formula	symmetry	system	method	remark	result
reaction IrCp(CO)2* → Ir(cyclo[CCHCHCHCH])(CO)2* + H* on Ir(111) precovered with 5.6 CO per nm²	-	in-plane cell area 1.61 nm²	harmonic transition-state theory on RPBE//rev-vdW-DF2	an adsorbate's ring lies on the surface, and has nearly left its metal; may be too fast, as any rise to the separated fragments isn't counted; the reactant is unbound in this method, so this means little	log10 k_fwd (s⁻¹) at 200 °C 8.2; log10 k_fwd (s⁻¹) at 300 °C 9.2; log10 k_fwd (s⁻¹) at 400 °C 9.9
sinoite (disilicon dinitride oxide)	-	C–P defect pair (C_N–P_Si), charge +1, spin 1/2, about C1 symmetry, nucleus: O with 1 P at 1.56 Å and 1 Si at 1.69 Å, 2.63 Å from the atom with the most spin	r2SCAN on HSE06 geometries	in a test radical the isotropic part was over 25% off the all-electron value	isotropic ¹⁷O hyperfine constant A_iso -26.4 MHz; ¹⁷O anisotropic HFCC A_aniso (A∥ = A_iso + 2A_aniso) -5.75 MHz
ordered Hf0.5Zr0.5O2	Pc, monoclinic	oxygen–zirconium divacancy (v_O–v_Zr), O position, neighbour shell 1 Hf + 2 Zr averaging 2.11 Å, spin moment 1 μB at q = -1, 0 μB at q = -2	DD-r2SCAN	one charge is never the lowest (negative U); such values missed their lab check	ΔE_rel at q = -1, initial geometry q = -2 1.33 eV; electron–phonon coupling strength (Huang–Rhys factor) in charge state -1, from the geometry of charge state -2 40; effective phonon energy at charge -1, -1/-2 configuration coordinate 29 meV; ΔE_rel at q = -2, initial geometry q = -1 1.57 eV; electron–phonon coupling strength (Huang–Rhys factor) in charge state -2, from the geometry of charge state -1 46; effective phonon energy at charge -2, -1/-2 configuration coordinate 30 meV
dimolybdenum carbide	Pbcn, orthorhombic	interstitial vanadium diffusion, a < c < b	PBEsol on r2SCAN geometries	not checked against measurements	activation energy for migration in the [001] direction 1.03 eV; activation energy for migration in three dimensions 1.68 eV; formation energy of the highest transition state for V migration, referenced to bulk V 5.04 eV
the first transition state in the aqueous oxidation of the Si-H bond of Si(OSiH3)2(SiH3)-H (a cluster model of silicon's native oxide) by peracetic acid with HF	-	3 further explicit waters, etchant at 1 mol/L, its parts already together, multistep oxidation; at this point: Si-O forms and H transfer	ωB97M-V/SMD//B3LYP-D4	-	Si–H(leaving group) Wiberg bond index 0.85; IAO charge on the central Si atom 1.19 e; charge of the departing H atom in the intrinsic atomic orbital basis -0.19 e; Si-O Wiberg bond order (forming bond) 0.27
reaction Ti(N(CH3)2)2Cl2* → Ti(N(CH3)2)2Cl* + Cl* on Al-terminated Al3Ti(110) precovered with 17.1 Al per nm²	-	in-plane cell area 1.4 nm²	harmonic transition-state theory on r2SCAN+rVV10//rev-vdW-DF2	the same calculation in rev-vdW-DF2 missed its lab check on clean surfaces' barriers; may be too fast, as any rise to the separated fragments isn't counted	log10 k_fwd (s⁻¹) at 200 °C 8.9; log10 k_fwd (s⁻¹) at 300 °C 9.7; log10 k_fwd (s⁻¹) at 400 °C 10.2; log10 of the reactive sticking coefficient at 300 °C -2.3
gas-phase formation of GeH2(CH3)2 and AlH(CH3)2 from GeH3CH3 and Al(CH3)3 via ligand exchange	-	-	r2SCAN-D4//ωB97X-D3(BJ)	not checked against measurements	activation enthalpy ΔH‡ at 298 K for the singlet pathway from isolated reactants 89.9 kJ mol⁻¹
monoclinic hafnia	-	Si–Cu defect pair (Si_Hf–Cu_i), charge +2, spin 1/2, about C1 symmetry, nucleus: Si with 5 O at 1.65 to 1.84 Å and 1 Cu at 2.52 Å, part of the defect, 2.52 Å from the atom with the most spin	PBEsol on HSE06 geometries	-	Voronoi atomic spin population ρ -0.004 electrons
triniobium aluminide	Pm-3n, cubic	isolated 0.98 nm thick (100) slab, 7 atomic layers thick, with two Al/Nb-terminated surfaces	PBEsol on rescaled r2SCAN geometries	this method missed its lab check on elements' work functions	WF 4.33 eV
reaction HfBr4* + Si* → HfBr3* + SiBr* on Si-terminated HfSi(210) (axes b < c < a)	-	-	optB88-vdW//rev-vdW-DF2	this method puts whole depositions too far uphill	reaction energy E_rxn, non-interacting separate adsorbates 0.35 eV
non-crystalline In-Ga oxide of metal composition In:Ga = 1:1	-	O atom (bonded to 1 In and 2 Ga; 2.89 Å from the defect) at an O vacancy (charge +2; the missing O was bonded to 1 In and 2 Ga; nearest metals Ga at 1.8 Å, Ga at 2.3 Å, In at 2.5 Å, In at 3.1 Å and In at 3.4 Å)	r2SCAN	such values missed their lab check; a learned potential made the glass	electric quadrupole coupling constant C_Q of the O-17 nucleus 5.65 MHz; quadrupolar asymmetry 0.20
orthorhombic Hf0.5Zr0.5O2(100)/amorphous SiO2 stack	-	Zr atom (bonded to 7 O at 2.05 to 2.45 Å; 2.4 Å from the defect's centre; 4.2 Å into the orthorhombic Hf0.5Zr0.5O2 from the interface) at an O vacancy (charge +2; 3.0 Å into the orthorhombic Hf0.5Zr0.5O2 from the interface) in a stack	HSE06 ΔSCF	atoms' shifts narrowly missed their lab check; one small model of the interface; the alloy is an ordered stand-in	Zr 3d binding energy shift with respect to the same atom without the defect 0.39 eV
WS2	-	recoiling W atom, 2H polytype, bonded to 6 S, 150-atom cell at 0 K, at r2SCAN+rVV10's lattice, kicked along [-1 0.52 0.48 0.11], 36° from pointing at a bonded neighbour, on a line that passes 0.9 Å from the W atom 3.0 Å ahead, one trajectory after a recoil of 35.7 eV	r2SCAN	not checked against measurements; run without spin, though a magnetic state lies lower	E_stored (relaxed defect configuration) 8.28 eV
interface-adjacent H interstitial in the Al2SiO5/GaN(0001) heterostructure	-	depth 1.8 Å in amorphous Al2SiO5 from interface 1 (Ga-polar (0001) GaN/a-Al2SiO5), q = +1: bonded to 1 O, q = -1: bonded to 1 Si	r2SCAN	one site in one model; a metastable level in HSE06; includes a wider rearrangement of the stack; the H stays a proton, with its electrons on the stack's own atoms; not converged with the cell's size; the same calculation in HSE06 missed its lab check	thermodynamic charge transition level ε(0/-1) referenced to the GaN valence band maximum 0.60 eV
glassy GeSe2	-	reaction Se-Se + HBr → Se-Br + H-Se of one molecule with one Se-Se bond, at one 2.34 Å bond picked for a low transition state and for a low product, with the attacked Se bonded to 1 Se and 1 Ge, and the leaving Se to 1 Se and 1 Ge at an angle of 101° to the bond	r2SCAN on r2SCAN+rVV10 geometries	not checked against measurements; a learned potential made the glass; counted from a lower form of the glass	E(pre-reaction complex) − E(empty glass) − E(free molecule) -0.16 eV
(101) face of alpha-cristobalite SiO2 carrying 4.9 hydroxyls per square nanometre as single silanols	-	C atom (in a molecule with no bond to the surface; bonded to 2 H, C and Si) of intact adsorbed Si(nPr)(OMe)3, surface coverage 0.61 nm⁻²	r2SCAN ΔSCF on r2SCAN+rVV10 geometries	its lab check passed, but had no case like this	BE(C 1s) relative to E_vac of the surface prior to adsorption (single-line experimental calibration) 290.55 eV
4H-SiC	P63mc	S on C's site next to a vacancy of Si, 4H polytype, charge -1, spin 1/2, on the hexagonal site of C and the quasi-cubic site of Si, about C1 symmetry, nucleus: C with 4 Si at 1.88 to 1.90 Å, 2.9 Å from the atom with the most spin	PBEsol on HSE06 geometries	-	¹³C Fermi contact term a 15.1 MHz; dipolar ¹³C hyperfine coupling constant T (A∥ = a_iso + 2T) 4.49 MHz; Voronoi atomic spin population ρ 0.043 electrons
non-crystalline In-Ga oxide of metal composition In:Ga = 2:1	-	O atom (bonded to 3 In; to 3 In and 1 Ga without the defect; 2.27 Å from the defect) at an O vacancy (charge +2; the missing O was bonded to 4 In; nearest metals In at 2.1 Å, In at 2.2 Å, In at 2.4 Å, In at 2.7 Å and In at 3.2 Å)	r2SCAN	such values missed their lab check; a learned potential made the glass	electric quadrupole coupling constant C_Q of the O-17 nucleus 3.38 MHz; quadrupolar asymmetry 0.75
non-crystalline In-Ga oxide of metal composition In:Ga = 3:1	-	O atom (bonded to 4 In; to 3 In and 1 Ga without the defect; 3.62 Å from the defect) at an O vacancy holding one H (charge +1; as H on metal; the missing O was bonded to 3 In; nearest metals In at 2.2 Å, In at 2.5 Å, In at 2.6 Å, In at 2.8 Å and Ga at 3.0 Å)	HSE06 on r2SCAN geometries	such values missed their lab check; a learned potential made the glass	electric quadrupole coupling constant C_Q of the O-17 nucleus -2.34 MHz
α-tellurium dioxide	P41212	Au-on-Te substitution	r2SCAN with HSE06 band edges	spin-orbit coupling matters here, and is left out; less sure for a partly filled d or f shell; an unsure finite-size correction; the carriers may be the host's own; a charge may not be stable; the host's gap may be too narrow	transition level (3-/5-) above Ev 3.71 eV; transition level (3-/5-) below Ec 0.46 eV
ordered Sc0.125Al0.875N	Cm, monoclinic	Ba substituting for Al (Ba_Al), ordered alloy, Wyckoff position 2a, coordinated by 4 N at an average distance of 1.91 Å	r2SCAN	-	N_unpaired (q = 0) 1; N_unpaired (q = -1) 0.0
perovskite SrHfO3 with 2 Na substituting for Sr and 1 O vacancy per 8 formula units	-	most stable configuration found, stress-free, Pm symmetry, pseudocubic setting (a ≤ b ≤ c)	PBEsol on r2SCAN+rVV10 geometries	not checked against measurements	mean Born effective charge Z*aa of Hf 5.62 e; average Born effective charge of Hf along the b axis 5.66 e; ⟨Z*cc⟩ of Hf 5.18 e; mean Born effective charge Z*aa of O -2.69 e; average Born effective charge of O along the b axis -2.70 e; ⟨Z*cc⟩ of O -2.56 e
zinc-blende gallium arsenide	F-43m, cubic	N–H defect pair (N_As–H_i), spin-polarized, total moment 1 μB at charge state 0 and 0 μB at charge state -1, not the lowest-energy structure but a metastable one at charge state -1	HSE06	such values missed their lab check	ΔE_rel at q = 0, initial geometry q = -1 0.34 eV; electron–phonon coupling strength (Huang–Rhys factor) in charge state 0, from the geometry of charge state -1 22; effective phonon energy at charge 0, 0/-1 configuration coordinate 15 meV; ΔE_rel at q = -1, initial geometry q = 0 0.26 eV; electron–phonon coupling strength (Huang–Rhys factor) in charge state -1, from the geometry of charge state 0 17; effective phonon energy at charge -1, 0/-1 configuration coordinate 15 meV
a-In–Ga–Zn–O with cation ratio In:Ga:Zn = 5:1:3	-	O atom (neighbours Zn at 2.03 Å (which has 5 O), Zn at 2.06 Å (5 O), In at 2.08 Å (5 O), In at 2.32 Å (5 O)), sample 6, generated by quenching, no defect introduced	HSE06 ΔSCF on r2SCAN geometries	not checked against measurements; a learned potential made the glass	O 1s binding energy relative to the average for oxygen in the defect-free film -0.26 eV